We ran r2SCAN meta-GGA on the neutral point defect C(N) in ZrHfCN [P3m1] (36-atom supercell, elemental reference states) and found that its E_f is 2.2 eV.

We ran DFT (PBEsol) on the (010) surface of orthorhombic NiGe [Pnma] (5.2 Å thick) and found that its surface energy σ is 1.7 J m-2.

When AlIn4PAs4 [Cm] is calculated with r2SCAN meta-GGA, the unit-cell parameter a is 14.02 angstrom, the lattice parameter b is 4.217 angstrom and the c lattice constant is 10.36 angstrom.

Experiment gives InP (zincblende, F-43m) a work function of 4.65 eV (5e+15 carriers per cm³, 300 K, n-type, photoemission). We ran DFT (PBE) on the (001) surface of NaCl-type InP (8.2 Å thick) and found that its vacuum work function is 4.8 eV.

We ran PBE0@PBE on Cd5S4Se [Imm2] and found that its calculated minimum vertical band gap is 2.521 eV.

When a neutral S vacancy (next to 3 Mo) in WMoSeSTe2 [P3m1] (36-atom cell, from the pure elements) is calculated with SevenNet-l3i5 (machine-learned potential) (remark: doubtful: it includes the strain energy of another functional's geometry), the E_f is 2.7 eV.

When epsilon-Cu3Sn [Pmmn] is calculated with DFT-LDA, the electronic density of states near the Fermi level (within about 0.4 eV) is 0.265 states/eV per atom.

As measured, SnO2 (P42/mnm) has an electron affinity of 4.5 eV. We ran r²SCAN+D3(BJ) on an atomically thin sheet of SnO2 [P-3m1] (2L) and found that its conduction band minimum below the vacuum level is 5.9 eV.

When HfZr3Al12 [Amm2] is calculated with r2SCAN meta-GGA, the average bond length from Hf to its 12 closest atoms is 2.890 angstrom.

We ran DFT (PBEsol) on a thin film exposing the (11-20) face of PtLi (~8 Å thick, outermost Li replaced by Ag) and found that its vacuum work function is 4.7 eV.

We ran rev-vdW-DF2 on the neutral point defect v(Ge) (site 2 of 5) in Ge5STe4 [Cm] (30-atom supercell, elemental reference states) (remark: doubtful: it includes the strain energy of another functional's geometry) and found that its E_f is 0.7 eV.

We ran LDA (VWN) on the (110) surface of TiZrN2 [P4/mmm] (4.4 Å thick) (remark: doubtful: it includes the strain energy of another functional's geometry) and found that its surface energy σ is 1.7 J m-2.

When the (11-20) surface of Sn2CuCoNb2 [P3m1] (4.3 Å thick) is calculated with DFT (PBE) (remark: doubtful: it includes the strain energy of another functional's geometry), the surface energy σ is 1.0 J m-2.

When the neutral point defect v(Al) (next to 2 As and 2 P) in Al3PAs2 [Imm2] (30-atom supercell, elemental reference states) is calculated with MACE-MPA-0 (machine-learned potential), the E_f is 3.7 eV.

We ran DFT (PBE) on VTa3O10 [Amm2] and found that its unit-cell parameter a is 7.093 angstrom, its lattice parameter b is 7.071 angstrom and its c lattice constant is 9.359 angstrom.

We ran MACE-MPA-0 (machine-learned potential) on the (010) surface of Al2GaSb3 [Imm2] (13.1 Å thick) and found that its surface energy σ is 0.5 J m-2.

We ran HSE06@PBE on Sr3As4 [Fdd2] and found that its calculated minimum vertical band gap is 1.328 eV.

We ran DFT (PBEsol) on InAlP2 [P-4m2] and found that its θD from elastic constants is 375.4 K.

We ran PBEsol+D3(BJ) on GaInAsSb [R3m] (remark: doubtful: it includes the strain energy of another functional's geometry) and found that its formation energy is -0.1 eV atom⁻¹.

When the (100) surface of epsilon-InAu3 (9.4 Å thick) is calculated with DFT (PBEsol), the mean NN distance is 2.900 angstrom, the separation of the film's two opposite outermost atomic planes is 7.507 angstrom and the separation of the closest pair of atoms is 2.884 angstrom.

When the (010) surface of ScCu2InO4 [C2/m] (8.1 Å film) is calculated with DFT-LDA, the conduction band minimum below the vacuum level is 3.8 eV.

We ran SCAN on the point defect N(O) (next to 2 Hf) in ZrHfO4 [P-4m2] (biaxial ε∥ = -1% on (001), 6.25% N) and found that its total spin magnetic moment of the cell is 1 μB and its largest single-site spin moment (m_max) is 0.485 μB.

We ran DFT (PBE) on the neutral point defect v(Zn) (site 6 of 7) in Zn7MgO8 [P3m1] (48 atoms per supercell) (remark: doubtful: the moment doesn't fit the electron count, so bands are partly filled on this k-mesh) and found that its total spin magnetic moment of the cell is 1.683 μB and its largest single-site spin moment (m_max) is 0.302 μB.

When zincblende SnSi is calculated with GFN1-xTB (tight binding), the bulk elastic modulus is 64 GPa.

When Bi2Li9Sb [Immm] is calculated with DFT (PBEsol), the formation energy is -0.6 eV atom⁻¹.

We ran DFT (PBE) on Al4P2S3 [P-6m2] and found that its electronic density of states near the Fermi level (within about 0.2 eV) is 0.196 states/eV per atom, its Voigt–Reuss–Hill shear modulus is 22.49 GPa, its E_Hill is 61.70 GPa, its elastic tensor component C11 is 156.2 GPa, its elastic tensor component C12 is 81.09 GPa and its elastic tensor component C13 is 35.33 GPa.

When the (001) surface of GaCsS2-mC16 (8.3 Å thick) is calculated with PBE+D3(BJ), the conduction band minimum below the vacuum level is 2.6 eV.

When Ga3AsSb2 [P3m1] is calculated with PW91, the electronic density of states near the Fermi level (within about 0.4 eV) is 0.056 states/eV per atom.

When ZrSiO4 (phase not stated) is measured, the formation enthalpy is -2033 kJ/mol (298 K). We ran DFT-LDA on ZrSiO4 [P2] and found that its formation energy is -3.2 eV atom⁻¹.

When the neutral point defect v(Lu) in AlLuO3 [R3c] (40 atoms per supercell) is calculated with DFT (PBEsol), the average outward breathing displacement of the defect's nearest neighbours is 0.216 angstrom and the maximum displacement of a host atom from its unrelaxed position is 0.293 angstrom.

When an atomically thin sheet of NaSbSeTe [Pmn21] (2L) is calculated with HSE06 hybrid DFT (remark: doubtful: the k-mesh, or the interpolation on it, may be too coarse), the conduction band minimum below the vacuum level is 4.7 eV.

We ran PET-MAD-S 1.6 (machine-learned potential) on WMoN2 [Pnnm] and found that its bulk elastic modulus is 327 GPa.